First-principles data

HSE06 on r2SCAN geometries predicts that a Zn atom (neighbours O at 1.89, 1.96 and 2.09 Å; H at 1.69 Å; nearest metal Zn at 2.71 Å; 1.69 Å from the defect) at an O vacancy holding one H (charge 0; as H on metal; the missing O was bonded to 1 Ga and 2 Zn; nearest metals Ga at 1.8 Å, Zn at 1.9 Å, Zn at 1.9 Å, Zn at 3.2 Å and Zn at 3.3 Å) in amorphous Ga-Zn-O with Ga:Zn = 1:5 (remark: a learned potential made the glass; it may ionize in a larger cell; this form is never the stable one in HSE06) has a s-projected atomic spin population (PAW sphere) of 0.002 electrons, a p-electron spin moment of the atom within its PAW sphere of 0.007 electrons and an atomic d spin population ρd within the PAW radius of 0.008 electrons. DFT (r2SCAN) gives a Ga atom (neighbours O at 1.80, 1.82 and 1.83 Å; nearest metal Ga at 2.59 Å; 1.74 Å from the defect) at an O vacancy holding one H (charge 0; as H on metal; the missing O was bonded to 3 Ga; nearest metals Ga at 1.7 Å, Ga at 1.9 Å, Ga at 2.2 Å, Ga at 3.0 Å and Zn at 3.4 Å) in amorphous InGaZnO4 (cooled at 3 K/ps) (remark: a learned potential made the glass; this form is never the stable one in HSE06) a s-projected atomic spin population (PAW sphere) of 0.030 electrons, a p-electron spin moment of the atom within its PAW sphere of 0.065 electrons and an atomic d spin population ρd within the PAW radius of 0.020 electrons. LAK on r2SCAN geometries gives a Ga atom (neighbours O at 1.84, 1.85, 1.89 and 1.91 Å; nearest metal Ga at 3.01 Å; 4.41 Å from the defect) at an O vacancy with one H 2.5 Å away (charge 0; as H on metal; the missing O was bonded to 3 Ga; the metals nearest to the vacant site are Ga at 1.8 Å, Ga at 1.8 Å, Ga at 2.5 Å, Ga at 3.1 Å and Ga at 3.4 Å) in amorphous Ga2O3 (remark: a learned potential made the glass; this form is never the stable one in HSE06) a s-projected atomic spin population (PAW sphere) of 0.005 electrons, a p-electron spin moment of the atom within its PAW sphere of 0.005 electrons and an atomic d spin population ρd within the PAW radius of 0.001 electrons. LAK on r2SCAN geometries predicts that an O atom (neighbours Zn at 1.88 Å (which has 2 O), Zn at 1.89 Å (4 O), Zn at 1.93 Å (4 O); 3.45 Å from the defect) at an O vacancy holding one H (charge 0; as H on metal; the missing O was bonded to 1 Ga and 3 Zn; nearest metals Ga at 2.0 Å, Zn at 2.0 Å, Zn at 2.5 Å, Zn at 2.5 Å and Zn at 2.8 Å) in amorphous Ga-Zn-O with Ga:Zn = 1:2 (remark: a learned potential made the glass; this form is never the stable one in HSE06) has a s-projected atomic spin population (PAW sphere) of 0.012 electrons and a p-electron spin moment of the atom within its PAW sphere of 0.113 electrons. HSE06 on r2SCAN geometries predicts that an O atom (neighbours Ga at 1.92 Å (which has 4 O), Ga at 1.94 Å (4 O), In at 2.34 Å (5 O), In at 2.38 Å (6 O); 3.14 Å from the defect) at an O vacancy with two H 2.4 and 2.7 Å away (charge +1; as H2; the missing O was bonded to 1 In, 1 Ga and 1 Zn; the metals nearest to the vacant site are Ga at 2.0 Å, Zn at 2.0 Å, In at 2.9 Å, Ga at 3.1 Å and Ga at 3.2 Å) in amorphous In-Ga-Zn oxide (In:Ga:Zn = 1:2:1) (remark: a learned potential made the glass; this form is never the stable one in HSE06) has a s-projected atomic spin population (PAW sphere) of 0.004 electrons and a p-electron spin moment of the atom within its PAW sphere of 0.045 electrons. LAK on r2SCAN geometries predicts that an H atom (neighbours In at 1.86 Å (which has 4 O), In at 2.17 Å (4 O), In at 2.43 Å (4 O); nearest O at 2.88 and 3.04 Å) at an O vacancy holding one H (charge 0; as H on metal; the missing O was bonded to 3 In; nearest metals In at 2.1 Å, In at 2.1 Å, In at 2.2 Å, In at 3.1 Å and Zn at 3.5 Å) in amorphous In-Zn oxide (In:Zn = 5:1) (remark: a learned potential made the glass; the structure isn't a minimum in HSE06; it may ionize in a larger cell; this form is never the stable one in HSE06) has a s-projected atomic spin population (PAW sphere) of 0.010 electrons. DFT (r2SCAN) gives a Ga atom (neighbours O at 1.78, 1.82 and 1.83 Å; nearest metal Zn at 2.65 Å; 1.9 Å from the defect) at an O vacancy with one H 4.2 Å away (charge 0; as H on metal; the missing O was bonded to 2 In and 1 Ga; the metals nearest to the vacant site are Ga at 1.9 Å, Zn at 1.9 Å, Zn at 2.3 Å, In at 3.1 Å and Ga at 3.8 Å) in a-InGaZnO (In:Ga:Zn = 1:3:2) (remark: a learned potential made the glass; this form is never the stable one in HSE06) a s-projected atomic spin population (PAW sphere) of 0.032 electrons, a p-electron spin moment of the atom within its PAW sphere of 0.052 electrons and an atomic d spin population ρd within the PAW radius of 0.017 electrons. LAK on r2SCAN geometries predicts that an In atom (neighbours O at 2.09, 2.15, 2.17, 2.18, 2.20 and 2.30 Å; nearest metal In at 3.04 Å; 4.76 Å from the defect) at an O vacancy (charge +1; the missing O was bonded to 3 Ga; nearest metals Ga at 1.6 Å, Ga at 1.8 Å, Ga at 2.1 Å, In at 3.1 Å and Ga at 3.6 Å) in amorphous In-Ga-O with In:Ga = 1:2 (remark: a learned potential made the glass; it may ionize in a larger cell; this form is never the stable one in HSE06) has a s-projected atomic spin population (PAW sphere) of 0.003 electrons, a p-electron spin moment of the atom within its PAW sphere of 0.001 electrons and an atomic d spin population ρd within the PAW radius of 0.001 electrons. HSE06 on r2SCAN geometries predicts that an O atom (neighbours Ga at 1.85 Å (which has 4 O), Zn at 1.94 Å (4 O), Zn at 1.98 Å (4 O), Zn at 2.27 Å (3 O); 4.71 Å from the defect) at an O vacancy holding one H (charge 0; as H on metal; the missing O was bonded to 1 Ga and 3 Zn; nearest metals Zn at 1.9 Å, Zn at 2.1 Å, Ga at 2.1 Å, Zn at 3.0 Å and Ga at 3.3 Å) in amorphous Ga-Zn oxide (Ga:Zn = 1:1) (remark: a learned potential made the glass; the structure isn't a minimum in HSE06; it may ionize in a larger cell; this form is never the stable one in HSE06) has a s-projected atomic spin population (PAW sphere) of 0.014 electrons and a p-electron spin moment of the atom within its PAW sphere of 0.035 electrons. LAK on r2SCAN geometries predicts that an H atom (neighbours Ga at 1.68 Å (which has 2 O), Zn at 1.91 Å (4 O); nearest O at 2.64 and 2.94 Å) at an O vacancy holding one H (charge 0; as H on metal; the missing O was bonded to 1 In, 1 Ga and 1 Zn; nearest metals Ga at 2.1 Å, Zn at 2.2 Å, In at 2.5 Å, Zn at 3.0 Å and Zn at 3.5 Å) in a-InGaZnO (In:Ga:Zn = 4:2:3) (remark: a learned potential made the glass; it may ionize in a larger cell; this form is never the stable one in HSE06) has a s-projected atomic spin population (PAW sphere) of 0.022 electrons. LAK on r2SCAN geometries gives a Zn atom (neighbours O at 1.94, 1.97, 1.97 and 2.34 Å; nearest metal Ga at 2.98 Å; 3.84 Å from the defect) at an O vacancy (charge +1; the missing O was bonded to 2 Ga and 1 Zn; nearest metals Ga at 1.7 Å, Zn at 2.3 Å, Ga at 3.1 Å, Ga at 3.3 Å and Ga at 3.4 Å) in amorphous Ga-Zn oxide (Ga:Zn = 2:1) (remark: a learned potential made the glass; it may ionize in a larger cell; this form is never the stable one in HSE06) a s-projected atomic spin population (PAW sphere) of 0.005 electrons, a p-electron spin moment of the atom within its PAW sphere of 0.002 electrons and an atomic d spin population ρd within the PAW radius of 0.002 electrons. HSE06 on r2SCAN geometries gives an In atom (neighbours O at 2.12, 2.43 and 2.45 Å; H at 1.76 Å; nearest metal Zn at 3.09 Å; 1.69 Å from the defect) with the most spin in its sphere at an O vacancy with one H 2.7 Å away (charge 0; as H on metal; the missing O was bonded to 2 In and 1 Zn; the metals nearest to the vacant site are In at 1.7 Å, Zn at 2.1 Å, In at 2.2 Å, In at 3.1 Å and Zn at 3.7 Å) in amorphous In-Zn oxide (In:Zn = 1:1) (remark: a learned potential made the glass; this form is never the stable one in HSE06) a s-projected atomic spin population (PAW sphere) of 0.084 electrons, a p-electron spin moment of the atom within its PAW sphere of 0.129 electrons and an atomic d spin population ρd within the PAW radius of 0.005 electrons. DFT (r2SCAN) gives an In atom (neighbours O at 2.02, 2.10, 2.11, 2.12 and 2.33 Å; nearest metal In at 3.09 Å; 4.46 Å from the defect) at an O vacancy (charge +1; the missing O was bonded to 3 In; nearest metals In at 2.2 Å, In at 2.3 Å, In at 2.8 Å, Zn at 3.6 Å and In at 3.7 Å) in a-InGaZnO (In:Ga:Zn = 10:1:1) (remark: a learned potential made the glass; it may ionize in a larger cell; this form is never the stable one in HSE06) a s-projected atomic spin population (PAW sphere) of 0.003 electrons, a p-electron spin moment of the atom within its PAW sphere of 0.002 electrons and an atomic d spin population ρd within the PAW radius of 0.001 electrons. DFT (r2SCAN) predicts that an In atom (neighbours O at 2.11, 2.12, 2.13, 2.15 and 2.25 Å; nearest metal Zn at 2.99 Å; 2.02 Å from the defect) at an O vacancy with one H 2.4 Å away (charge 0; as H on metal; the missing O was bonded to 2 In and 2 Zn; the metals nearest to the vacant site are In at 1.8 Å, In at 2.0 Å, In at 2.5 Å, Zn at 2.5 Å and Zn at 2.8 Å) in a-InGaZnO (In:Ga:Zn = 5:1:6) (remark: a learned potential made the glass; it may ionize in a larger cell; this form is never the stable one in HSE06) has a s-projected atomic spin population (PAW sphere) of 0.027 electrons, a p-electron spin moment of the atom within its PAW sphere of 0.030 electrons and an atomic d spin population ρd within the PAW radius of 0.012 electrons. LAK on r2SCAN geometries predicts that an O atom (neighbours Zn at 2.08 Å (which has 4 O), In at 2.08 Å (5 O), In at 2.15 Å (4 O), In at 2.25 Å (5 O); 3.57 Å from the defect) at an O vacancy holding one H (charge 0; as H on metal; the missing O was bonded to 1 In and 3 Zn; nearest metals Zn at 1.9 Å, Zn at 2.2 Å, Zn at 2.2 Å, In at 2.7 Å and Zn at 3.1 Å) in amorphous In-Zn-O with In:Zn = 1:5 (remark: a learned potential made the glass; it may ionize in a larger cell; this form is never the stable one in HSE06) has a s-projected atomic spin population (PAW sphere) of 0.007 electrons and a p-electron spin moment of the atom within its PAW sphere of 0.062 electrons. DFT (r2SCAN) predicts that an In atom (neighbours O at 2.11, 2.14, 2.14, 2.19 and 2.35 Å; nearest metal In at 3.09 Å; 2.5 Å from the defect) at an O vacancy holding one H (charge 0; as H on metal; the missing O was bonded to 4 In; nearest metals In at 2.4 Å, In at 2.5 Å, In at 2.5 Å, In at 2.5 Å and In at 2.6 Å) in In2O3 with an amorphous structure (remark: a learned potential made the glass; it may ionize in a larger cell; this form is never the stable one in HSE06) has a s-projected atomic spin population (PAW sphere) of 0.016 electrons, a p-electron spin moment of the atom within its PAW sphere of 0.019 electrons and an atomic d spin population ρd within the PAW radius of 0.010 electrons. LAK on r2SCAN geometries predicts that an In atom (neighbours O at 2.10, 2.13, 2.16, 2.21, 2.23 and 2.36 Å; nearest metal Ga at 3.03 Å; 4.51 Å from the defect) at an O vacancy with one H 3.0 Å away (charge 0; as H on metal; the missing O was bonded to 2 Ga and 1 Zn; the metals nearest to the vacant site are Zn at 2.1 Å, In at 2.1 Å, In at 2.5 Å, Ga at 3.2 Å and Ga at 3.6 Å) in a-InGaZnO (In:Ga:Zn = 2:3:1) (remark: a learned potential made the glass; this form is never the stable one in HSE06) has a s-projected atomic spin population (PAW sphere) of 0.003 electrons, a p-electron spin moment of the atom within its PAW sphere of 0.001 electrons and an atomic d spin population ρd within the PAW radius of 0.000 electrons. DFT (r2SCAN) gives an O atom (neighbours Ga at 1.89 Å (which has 5 O), Ga at 1.90 Å (3 O), In at 2.16 Å (6 O), Zn at 2.32 Å (5 O); 3.0 Å from the defect) at an O vacancy with one H 2.3 Å away (charge 0; as H on metal; the missing O was bonded to 1 Ga and 2 Zn; the metals nearest to the vacant site are Ga at 1.7 Å, Zn at 1.8 Å, Zn at 2.2 Å, Zn at 2.6 Å and Ga at 3.2 Å) in a-InGaZnO (In:Ga:Zn = 1:3:6) (remark: a learned potential made the glass; this form is never the stable one in HSE06) a s-projected atomic spin population (PAW sphere) of 0.004 electrons and a p-electron spin moment of the atom within its PAW sphere of 0.032 electrons. LAK on r2SCAN geometries predicts that an In atom (neighbours O at 2.06, 2.10, 2.16, 2.22 and 2.29 Å; nearest metal Ga at 2.84 Å; 2.72 Å from the defect) at an O vacancy holding one H (charge 0; as H on metal; the missing O was bonded to 3 In and 1 Ga; nearest metals Ga at 1.7 Å, In at 2.2 Å, In at 2.7 Å, In at 2.8 Å and Ga at 3.5 Å) in amorphous In-Ga oxide (In:Ga = 1:1) (remark: a learned potential made the glass; this form is never the stable one in HSE06) has a s-projected atomic spin population (PAW sphere) of 0.022 electrons, a p-electron spin moment of the atom within its PAW sphere of 0.025 electrons and an atomic d spin population ρd within the PAW radius of 0.011 electrons. DFT (r2SCAN) gives a Zn atom (neighbours O at 1.93, 1.94 and 2.00 Å; H at 1.61 Å; nearest metal Zn at 2.51 Å; 1.61 Å from the defect) at an O vacancy holding one H (charge 0; as H on metal; the missing O was bonded to 1 In and 3 Zn; nearest metals Zn at 1.6 Å, In at 2.1 Å, Zn at 2.1 Å, Zn at 2.1 Å and Zn at 3.1 Å) in amorphous In-Zn oxide (In:Zn = 1:3) (remark: a learned potential made the glass; it may ionize in a larger cell; this form is never the stable one in HSE06) a s-projected atomic spin population (PAW sphere) of 0.004 electrons, a p-electron spin moment of the atom within its PAW sphere of 0.007 electrons and an atomic d spin population ρd within the PAW radius of 0.011 electrons. LAK on r2SCAN geometries gives a Ga atom (neighbours O at 1.85, 1.88, 1.98 and 2.16 Å; H at 1.62 Å; nearest metal Ga at 2.83 Å; 1.62 Å from the defect) at an O vacancy holding one H (charge 0; as H on metal; the missing O was bonded to 3 Ga and 1 Zn; nearest metals Ga at 1.6 Å, Ga at 1.9 Å, Ga at 2.0 Å, Zn at 2.6 Å and Ga at 3.5 Å) in amorphous Ga-Zn-O with Ga:Zn = 5:1 (remark: a learned potential made the glass; this form is never the stable one in HSE06) a s-projected atomic spin population (PAW sphere) of 0.022 electrons, a p-electron spin moment of the atom within its PAW sphere of 0.029 electrons and an atomic d spin population ρd within the PAW radius of 0.004 electrons. DFT (r2SCAN) predicts that an O atom (neighbours Zn at 1.86 Å (which has 4 O), Ga at 1.86 Å (5 O), Ga at 1.88 Å (3 O); 3.26 Å from the defect) at an O vacancy holding one H (charge 0; as H on metal; the missing O was bonded to 2 Ga and 1 Zn; nearest metals Ga at 1.8 Å, Ga at 1.9 Å, Zn at 2.1 Å, Zn at 3.5 Å and In at 3.7 Å) in a-InGaZnO (In:Ga:Zn = 1:4:1) (remark: a learned potential made the glass; it may ionize in a larger cell; this form is never the stable one in HSE06) has a s-projected atomic spin population (PAW sphere) of 0.008 electrons and a p-electron spin moment of the atom within its PAW sphere of 0.052 electrons. DFT (r2SCAN) predicts that an In atom (neighbours O at 2.03, 2.12, 2.20, 2.22 and 2.25 Å; nearest metal Zn at 3.14 Å; 2.03 Å from the defect) at an O vacancy with one H 2.4 Å away (charge 0; as H on metal; the missing O was bonded to 2 In, 1 Ga and 1 Zn; the metals nearest to the vacant site are In at 2.0 Å, In at 2.0 Å, In at 2.6 Å, In at 3.3 Å and Ga at 3.5 Å) in a-InGaZnO (In:Ga:Zn = 5:1:3) (remark: a learned potential made the glass; the structure isn't a minimum in HSE06; it may ionize in a larger cell; this form is never the stable one in HSE06) has a s-projected atomic spin population (PAW sphere) of 0.031 electrons, a p-electron spin moment of the atom within its PAW sphere of 0.025 electrons and an atomic d spin population ρd within the PAW radius of 0.009 electrons. HSE06 on r2SCAN geometries predicts that an H atom (neighbours Ga at 1.69 Å (which has 3 O), Zn at 1.85 Å (3 O), Zn at 1.92 Å (3 O); nearest O at 2.55 and 2.73 Å) at an O vacancy with one H 3.4 Å away (charge 0; as H on metal; the missing O was bonded to 1 Ga and 3 Zn; the metals nearest to the vacant site are Zn at 1.8 Å, Ga at 1.8 Å, Zn at 2.9 Å, Zn at 3.4 Å and Zn at 3.4 Å) in amorphous In-Ga-Zn oxide (In:Ga:Zn = 1:1:2) (remark: a learned potential made the glass; this form is never the stable one in HSE06) has a s-projected atomic spin population (PAW sphere) of 0.001 electrons.